Simulation summary

1. MnAgZnIn (P4mm), -2.25% axial strain in the [110] direction: DFT-r2SCAN (remark: doubtful) ΔE vs. the undeformed cell 2.817 meV atom⁻¹, longitudinal stress in uniaxial tension (+) or compression (−) -1.646 GPa
2. AlB4N5 (R3m), under biaxial strain of +1% in the (0001) plane: DFT-r2SCAN ΔE vs. the undeformed cell 3.152 meV atom⁻¹, average in-plane stress (tensile positive) 7.948 GPa
3. Pb3SeTe2 (Immm), under biaxial strain of +1% in the (001) plane: GFN1-xTB (tight binding) ΔE vs. the undeformed cell 3.132 meV atom⁻¹, average in-plane stress (tensile positive) 1.709 GPa
4. Sc3AlN4 (I4/mmm), under biaxial strain of +0.5% in the (001) plane: DFT-PBEsol ΔE vs. the undeformed cell 0.627 meV atom⁻¹, average in-plane stress (tensile positive) 2.156 GPa
5. Ca6ZrSe8 (Fm-3m), under biaxial strain of -2.4% in the (111) plane: DFT-PBEsol ΔE vs. the undeformed cell 8.385 meV atom⁻¹, average in-plane stress (tensile positive) -2.193 GPa
6. mercuric telluride (F-43m), +1% axial strain in the [111] direction: optPBE-vdW ΔE vs. the undeformed cell 0.443 meV atom⁻¹, longitudinal stress in uniaxial tension (+) or compression (−) 0.412 GPa
7. TaRu5Si4 (P4/mmm), under biaxial strain of -1.5% in the (110) plane: DFT-r2SCAN (remark: doubtful) ΔE vs. the undeformed cell 7.460 meV atom⁻¹
8. MgO2 (Pa-3), -1.5% biaxial strain in the (001) plane: MACE-MPA-0 (machine-learned potential) ΔE vs. the undeformed cell 2.922 meV atom⁻¹, average in-plane stress (tensile positive) -3.210 GPa
9. BaPb3S4 (Cmmm), -0.8% axial strain in the [010] direction: DFT-PBEsol ΔE vs. the undeformed cell 0.744 meV atom⁻¹, longitudinal stress in uniaxial tension (+) or compression (−) -1.115 GPa
10. chalcopyrite AIS (I-42d), under biaxial strain of -4.5% in the (001) plane: DFT (LDA) ΔE vs. the undeformed cell 16.23 meV atom⁻¹, average in-plane stress (tensile positive) -2.510 GPa
11. KYS2 (R-3m), under biaxial strain of +1% in the (11-20) plane: r2SCAN+D3(BJ)-ATM ΔE vs. the undeformed cell 1.612 meV atom⁻¹, average in-plane stress (tensile positive) 0.997 GPa
12. lead(II) telluride (P63/mmc), under biaxial strain of +2.4% in the (11-20) plane, other dimensions fixed: DFT-r2SCAN ΔE vs. the undeformed cell 11.95 meV atom⁻¹, average in-plane stress (tensile positive) 2.142 GPa
13. pyrite-type stannic oxide (Pa-3), -0.5% axial strain in the [111] direction: PET-MAD-S 1.6 (machine-learned potential) ΔE vs. the undeformed cell 0.284 meV atom⁻¹, longitudinal stress in uniaxial tension (+) or compression (−) -1.615 GPa
14. Al3AsSb2 (I-4m2), +1.5% axial strain in the [001] direction: DFT-PBEsol ΔE vs. the undeformed cell 1.072 meV atom⁻¹, longitudinal stress in uniaxial tension (+) or compression (−) 0.879 GPa
15. ScZrRhCu (F-43m), under biaxial strain of +0.75% in the (001) plane: PET-OMAD-S (machine-learned potential) ΔE vs. the undeformed cell 0.777 meV atom⁻¹, average in-plane stress (tensile positive) 1.025 GPa
16. ScGaZnO4 (R3m), under biaxial strain of -0.75% in the (0001) plane: rVV10 ΔE vs. the undeformed cell 1.401 meV atom⁻¹, average in-plane stress (tensile positive) -2.215 GPa
17. Tl2BaSn2Te4 (C2/m), +3% axial strain in the [010] direction: MACE-MPA-0 (machine-learned potential) ΔE vs. the undeformed cell 2.545 meV atom⁻¹, longitudinal stress in uniaxial tension (+) or compression (−) 0.683 GPa
18. A-type lanthana, -0.75% axial strain in the [1-100] direction: mBEEF ΔE vs. the undeformed cell 0.109 meV atom⁻¹, longitudinal stress in uniaxial tension (+) or compression (−) -0.328 GPa
19. Ba3SrO4 (Pm-3m), +4.5% shear strain between [110] and [001]: rigid-ion Morse (force field) ΔE vs. the undeformed cell 2.405 meV atom⁻¹, τ 0.860 GPa
20. C49 titanium disilicide, under biaxial strain of -1% in the (100) plane: SevenNet-0 (machine-learned potential) ΔE vs. the undeformed cell 1.449 meV atom⁻¹, average in-plane stress (tensile positive) -1.633 GPa
21. cadmium indium sulfide (I-42m), shear strain of +3% between the [001] and [100] directions: PET-MAD-S 1.6 (machine-learned potential) ΔE vs. the undeformed cell 1.477 meV atom⁻¹, τ 0.614 GPa
22. gallium antimonide (R-3m), -1% axial strain in the [0001] direction: DFT-PBEsol ΔE vs. the undeformed cell 0.776 meV atom⁻¹, longitudinal stress in uniaxial tension (+) or compression (−) -0.897 GPa
23. NaCl-type tin monoselenide, -4.5% axial strain in the [111] direction: PET-OMat-S (machine-learned potential) ΔE vs. the undeformed cell 5.547 meV atom⁻¹, longitudinal stress in uniaxial tension (+) or compression (−) -1.375 GPa
24. Cs2PoBrCl5 (I4mm), under biaxial strain of +2% in the (100) plane: DFT-r2SCAN ΔE vs. the undeformed cell 1.805 meV atom⁻¹, average in-plane stress (tensile positive) 0.409 GPa